Simulation summary

KNaLaNbO5 (P4/nmm), substitutional Pm on the Na site by DD-RSH-CAM (remark: further charges may be stable; 4f levels left out) → transition level ε(+/2+) measured from the VBM 5.52 eV, transition level ε(+/2+) measured down from the CBM 1.24 eV, transition level ε(0/+) measured from the VBM 6.02 eV, transition level ε(0/+) measured down from the CBM 0.75 eV, transition level ε(2-/0) measured from the VBM 6.44 eV, transition level ε(2-/0) measured down from the CBM 0.32 eV
ordered CdSnAs0.5P1.5 (C2), substitutional Li on the Cd site by r²SCAN+rVV10 with HSE06 band edges → transition level ε(-/0) measured from the VBM 0.02 eV, transition level ε(-/0) measured down from the CBM 0.94 eV
hafnium oxide (Pca21), substitutional W on the Hf site by HSE → transition level ε(3-/-) measured from the VBM 5.17 eV, transition level ε(3-/-) measured down from the CBM 0.91 eV
tetragonal lanthanum oxyfluoride, substitutional C on the O site by r²SCAN with HSE06 band edges → transition level ε(2+/4+) measured from the VBM 2.63 eV, transition level ε(2+/4+) measured down from the CBM 3.73 eV, transition level ε(+/2+) measured from the VBM 2.88 eV, transition level ε(+/2+) measured down from the CBM 3.48 eV, transition level ε(2-/-) measured from the VBM 3.87 eV, transition level ε(2-/-) measured down from the CBM 2.49 eV
Be2Te7Cl6 (Pnnm), Se on Cl's site, site 8h at 0.14 0.15 0.15 by HSE → transition level ε(0/+) measured from the VBM 0.41 eV, transition level ε(0/+) measured down from the CBM 1.39 eV, transition level ε(-/0) measured from the VBM 0.47 eV, transition level ε(-/0) measured down from the CBM 1.33 eV
C20H10BF2N3S4 (P-1), N vacancy, 2i site at (0.26, 0.86, 0.28) by HSE → transition level ε(-/0) measured from the VBM 1.02 eV, transition level ε(-/0) measured down from the CBM 1.37 eV
β-silicon nitride (P63/m), substitutional O on the N site, 2c site (1/3, 2/3, 0.25) by r²SCAN with HSE06 band edges → transition level ε(-/+) measured from the VBM 3.99 eV, transition level ε(-/+) measured down from the CBM 1.78 eV
monoclinic zirconia (P21/c), complex of substitutional Y on the Zr site and substitutional Ta on the Zr site by PBE0 → transition level ε(0/+) measured from the VBM 0.72 eV, transition level ε(-/0) measured from the VBM 5.14 eV
Mg2Cd3TeS4 (I-4m2), Ho on Cd's site, site 2a at 0 0 0 by r²SCAN+rVV10 with HSE06 band edges (remark: 4f levels left out) → transition level ε(0/+) measured from the VBM 1.73 eV, transition level ε(0/+) measured down from the CBM 0.04 eV
YAP (yttrium orthoaluminate), substitutional N on the O site, 8d: 0.21, 0.54, 0.71 by HSE (remark: further charges may be stable) → transition level ε(0/3+) measured from the VBM 1.50 eV, transition level ε(0/3+) measured down from the CBM 5.93 eV, transition level ε(-/0) measured from the VBM 2.36 eV, transition level ε(-/0) measured down from the CBM 5.07 eV
sinoite (disilicon dinitride oxide), Si vacancy by HSE (remark: v_Si(-3) may not be converged; v_Si(-4) may not be converged; v_Si can rearrange into a lower defect) → transition level ε(4-/3-) measured from the VBM 4.49 eV, transition level ε(4-/3-) measured down from the CBM 2.11 eV
bixbyite indium oxide (Ia-3), complex of the F interstitial and substitutional Mg on the In site by HSE (remark: Mg_In–F_i(0) can rearrange into a lower defect; Mg_In–F_i can rearrange into a lower defect) → transition level ε(-/0) measured from the VBM 0.70 eV, transition level ε(-/0) measured down from the CBM 1.90 eV
SrLaSbTe (R3m), Sb vacancy by r²SCAN+rVV10 with HSE06 band edges (remark: further charges may be stable) → transition level ε(2+/3+) measured from the VBM 0.07 eV, transition level ε(2+/3+) measured down from the CBM 0.84 eV, transition level ε(+/2+) measured from the VBM 0.85 eV, transition level ε(+/2+) measured down from the CBM 0.07 eV, transition level ε(0/+) measured from the VBM 0.90 eV, transition level ε(0/+) measured down from the CBM 0.01 eV
BeSiAsP (I212121), Al on Si's site by r²SCAN with HSE06 band edges → transition level ε(-/0) measured from the VBM 0.07 eV, transition level ε(-/0) measured down from the CBM 1.46 eV
HfSiO4 (I41/amd), F on O's site next to P on Si's site by PBE0 (remark: some electrons of F_O–P_Si(-6) may be the host's own; F_O–P_Si(-6) may not be converged; the host may rearrange around F_O–P_Si(-6)) → transition level ε(6-/4-) measured from the VBM 7.35 eV
antimony trisulfide (C2/m), S vacancy, 4i site at (0.43, 0, 0.15) by DD-RSH-CAM (remark: further charges may be stable) → transition level ε(2-/2+) measured from the VBM 1.34 eV, transition level ε(2-/2+) measured down from the CBM 0.50 eV
wurtzite gallium nitride (P63mc), K interstitial by DD-RSH-CAM → transition level ε(0/+) measured from the VBM 3.60 eV, transition level ε(0/+) measured down from the CBM 0.03 eV
BaB2Se4 (Cccm), substitutional K on the Ba site by HSE (remark: further charges may be stable) → transition level ε(-/0) measured from the VBM 0.15 eV, transition level ε(-/0) measured down from the CBM 2.39 eV
I-copper tungsten sulfide, substitutional N on the S site by HSE → transition level ε(-/0) measured from the VBM 0.77 eV, transition level ε(-/0) measured down from the CBM 1.56 eV
rutile tin dioxide (P42/mnm), complex of substitutional In on the Sn site and substitutional F on the O site by PBE0 → transition level ε(0/+) measured from the VBM 0.63 eV
high-temperature yttrium borohydride, Li interstitial by HSE → transition level ε(0/+) measured from the VBM 5.40 eV, transition level ε(0/+) measured down from the CBM 0.49 eV
ordered In0.875Ga0.125P (F-43m), P antisite on the Ga site by r²SCAN+rVV10 with HSE06 band edges (remark: further charges may be stable) → transition level ε(+/2+) measured from the VBM 0.63 eV, transition level ε(+/2+) measured down from the CBM 0.77 eV, transition level ε(0/+) measured from the VBM 0.85 eV, transition level ε(0/+) measured down from the CBM 0.56 eV
rhodium(III) oxide(II), Cu interstitial by HSE → transition level ε(0/+) measured from the VBM 0.87 eV, transition level ε(0/+) measured down from the CBM 1.67 eV
Ag2MgSiTe4 (I-42m), Mg antisite on the Ag site by r²SCAN+rVV10 with HSE06 band edges → transition level ε(0/+) measured from the VBM 1.40 eV, transition level ε(0/+) measured down from the CBM 0.03 eV
tin sesquioxide (R-3), substitutional C on the O site by DD-RSH-CAM → transition level ε(2-/-) measured from the VBM 1.96 eV, transition level ε(2-/-) measured down from the CBM 1.93 eV
Ga5As3S3 (Pmm2), S self-interstitial by r²SCAN with HSE06 band edges (remark: further charges may be stable) → transition level ε(2-/0) measured from the VBM 1.54 eV, transition level ε(2-/0) measured down from the CBM 0.17 eV
Sc2GeSe4 (Fd-3m), Sc antisite on the Ge site by DD-RSH-CAM → transition level ε(0/+) measured from the VBM 1.25 eV, transition level ε(0/+) measured down from the CBM 0.02 eV
KTbS2 (R-3m), Tb vacancy by r²SCAN+rVV10 with HSE06 band edges (remark: further charges may be stable; 4f levels left out) → transition level ε(+/3+) measured from the VBM 0.41 eV, transition level ε(+/3+) measured down from the CBM 2.79 eV, transition level ε(2-/+) measured from the VBM 1.15 eV, transition level ε(2-/+) measured down from the CBM 2.04 eV, transition level ε(3-/2-) measured from the VBM 1.62 eV, transition level ε(3-/2-) measured down from the CBM 1.58 eV
argutite (germanium dioxide), complex of an O vacancy and substitutional N on the O site by PBE0 (remark: N_O–v_O(+4) may not be converged) → transition level ε(2+/4+) measured from the VBM 0.55 eV
Ba2NdSbO6 (R-3), Zr on Nd's site by DD-RSH-CAM (remark: 4f levels left out) → transition level ε(-/+) measured from the VBM 5.34 eV, transition level ε(-/+) measured down from the CBM 1.80 eV, transition level ε(3-/-) measured from the VBM 5.40 eV, transition level ε(3-/-) measured down from the CBM 1.74 eV
lutetium niobate (P2/c), substitutional N on the O site, on the 4g position, fractional coordinates 0.26, 0.44, 0.98 by r²SCAN with HSE06 band edges (remark: further charges may be stable) → transition level ε(2+/3+) measured from the VBM 1.54 eV, transition level ε(2+/3+) measured down from the CBM 3.43 eV, transition level ε(-/2+) measured from the VBM 1.86 eV, transition level ε(-/2+) measured down from the CBM 3.11 eV
La3InO6 (Cmc21), In vacancy by HSE → transition level ε(3-/-) measured from the VBM 1.80 eV, transition level ε(3-/-) measured down from the CBM 2.48 eV